| compound | symmetry | theory | V/N [A^3/atom] |
|---|---|---|---|
| TlCdRhBr6 | P312 | HSE06 | 33.5 |
| orthorhombic CsCN (cesium cyanide) | Pmmn, #59 | r²SCAN+D4 | 31.1 |